hybrid DFT (HSE06) run on MgNd2Ni2 [P4/mbm, #127] finished: density of states within about 0.2 eV of the Fermi energy = 0.559 states/eV per atom, spin polarisation of the electronic states near the Fermi level = 2.85 %, maximum spin magnetic moment on a single atom = 3.058 Bohr magnetons
mBEEF run on Hf4Zr3C2N5 [P1, #1] finished: density of states within about 0.4 eV of the Fermi energy = 0.266 states/eV per atom
PET-OMat-S (machine-learned potential) run on MnNiZn6 [P4/mmm, #123] finished: G_Hill = 43.22 GPa, VRH Young's modulus = 103.4 GPa, second-order elastic constant C11 = 139.8 GPa, second-order elastic constant C12 = -2.63 GPa, second-order elastic constant C13 = 40.23 GPa, second-order elastic constant C33 = 77.75 GPa
PET-OMat-S (machine-learned potential) run on ordered Hf0.5Zr0.5RuCo4 [P-4m2, #115] finished: volume = 12.9 Å³ per atom
r2SCAN+SOC run on Nb2Ti3C5 [C2/m], (100) surface, 4.4 Å film finished: work function Φ = 4.11 eV
DFT-PBEsol run on YCu3Ga2 [Cmmm, #65], neutral Y vacancy, vs. pure elements, 36 atoms/cell finished: ΔEf = 3.94 eV
sX-LDA run on Ba2VO4 [I4/mmm, #139] finished: maximum spin magnetic moment on a single atom = 1.103 Bohr magnetons
DFT (r2SCAN) run on YScN2 [P-3m1, #164], neutral N vacancy (next to 3 Sc and 3 Y), 48 atoms/cell (remark: doubtful) finished: total spin magnetic moment of the cell = 0.000 Bohr magnetons, maximum spin magnetic moment on a single atom = 0.000 Bohr magnetons
hybrid DFT (HSE06) run on ordered Mg0.5Cd0.25Zn0.25Se [I-42m, #121], (100) surface, thickness t = 14.8 Å finished: calculated bandgap energy = 1.49 eV
HSE06+D3(BJ) run on NaH2I [P2_1/m, #11], substitutional Ca impurity at the Na site, x_Ca = 25% (remark: doubtful: the run may have ended in a false, metastable or unconverged electronic or spin state) finished: calculated widest gap in the density of states around EF = 3.763 eV, calculated energy of the lowest unoccupied state relative to the highest occupied state = 0.000 eV, total spin magnetic moment of the cell = 0.500 Bohr magnetons, maximum spin magnetic moment on a single atom = 0.103 Bohr magnetons
PET-OMAD-S (machine-learned potential) run on BaAg5Zn2 [Immm, #71] finished: ΔHf = -0.07 eV per atom
DFT (r2SCAN) run on K2Li2ZrTe4 [C222, #21], substitutional Sc impurity at the Zr site, substituted fraction x = 1/4 finished: cell parameter a = 6.582 Å, b-axis length = 14.38 Å, unit cell dimension c = 6.557 Å, avg. dopant–NN distance (4 neighbors) = 2.767 Å, volume change per atom = -1.216 %
DFT (LDA) run on TaWMo2, (010)-oriented slab, ca. 9 Å thick, in the ordered crystal's own setting finished: work function Φ = 4.87 eV
PET-OMat-S (machine-learned potential) run on antiperovskite La3InN, neutral In vacancy, vs. pure elements, 40 atoms/cell finished: ΔEf = 2.83 eV
DFT-PBEsol run on CuCoGaO4 [Imma, #74], substitutional Ge impurity at the Co site, substituted fraction x = 1/4 (remark: not the ground state; doubtful) finished: substitution energy = -2.19 eV
DFT-PBEsol run on Co3Ni5 [P2/m], neutral Co-on-Ni antisite (site 1 of 3), 32-atom cell finished: density of states within about 0.4 eV of the Fermi energy = 1.162 states/eV per atom, spin polarisation of the electronic states near the Fermi level = -65.17 %, total spin magnetic moment of the cell = 33.85 Bohr magnetons, maximum spin magnetic moment on a single atom = 1.716 Bohr magnetons
SevenNet-l3i5 (machine-learned potential) run on YScIn2N4 [P21/m], (010) surface, 8.3 Å film finished: surface energy = 1.64 J m-2
DFT (r2SCAN) run on CdTe [Pbca, #61], (010) surface, thickness t = 13.8 Å finished: surface energy = 0.17 J m-2
PET-OMat-S (machine-learned potential) run on La2IrPt3Ga4 [C222], Si substituting for Ga (site 3 of 3), 1 in 12 finished: substitution energy = -0.80 eV
r2SCAN+rVV10 run on InGeTe [R-3m, #166], nanosheet, 1L (remark: doubtful: it includes the strain energy of another functional's geometry) finished: ΔHf = -0.21 eV per atom
DFT (r2SCAN) run on SrIrNiZn [R3m, #160], neutral Zn vacancy, 32 atoms/cell finished: average outward breathing displacement of the defect's nearest neighbours = -0.036 Å, largest atomic shift in the host crystal = 0.207 Å
hybrid DFT (HSE06) run on Cd5HgSbSe5 [R3, #146], closely spaced dopants (remark: doubtful: it includes the strain energy of another functional's geometry) finished: E_int of the pair (< 0 for attraction) = -0.983 eV
EAM (force field) run on Au3Ag3Al2 [P-62m, #189], (10-10) surface, thickness t = 12.5 Å finished: surface energy = 1.00 J m-2
DFT-PBEsol run on K3LaF6 [C2/m, #12] finished: volume = 20.3 Å³ per atom
hybrid DFT (HSE06) run on FrMnBr3 [P63/mmc] (remark: not the ground state) finished: calculated bandgap energy = 3.60 eV
hybrid DFT (HSE06) run on ScBi3O6 [P2_1/c, #14], (010) surface, thickness t = 12.3 Å finished: surface energy = 0.40 J m-2
PET-MAD-S 1.6+D3(BJ) (machine-learned potential) run on LaAs2 [P2_1/c, #14], (010) surface, thickness t = 10.2 Å finished: surface energy = 0.96 J m-2
vdW-DF2 run on Rb2GeClIBr2 [Immm, #71] finished: hole effective mass (harmonic mean over directions) = 0.215 m_e
BEEF-vdW run on CsCl-type RuSi [Pm-3m], Ag substituting for Ru, 1 in 16 (remark: doubtful: it includes the strain energy of another functional's geometry) finished: substitution energy = 3.89 eV
vdW-DF-cx run on ScIn5N6 [P31m], As substituting for N (site 2 of 3), 1 in 18 (remark: doubtful: it includes the strain energy of another functional's geometry) finished: substitution energy = 1.67 eV
hybrid DFT (HSE06) run on Ti4Ru5Al [P4/mmm, #123], substitutional Hf impurity at the Ti site (14-fold site), x_Hf = 12.5% finished: density of states within about 0.4 eV of the Fermi energy = 0.193 states/eV per atom
BEEF-vdW run on Ru3Co5 [Pmm2] finished: net magnetization = 0.88 μB per atom